Computed values

HSE06 gives RbYOTe (space group Pmm2) (-0.75% biaxial strain in the (001) plane) a calculated electronic band gap of 0.9 eV.
LAK gives niobium mononitride (NbN) (space group Fm-3m) (remark: without LO-TO splitting) a highest optical phonon frequency at Γ of 375 cm⁻¹.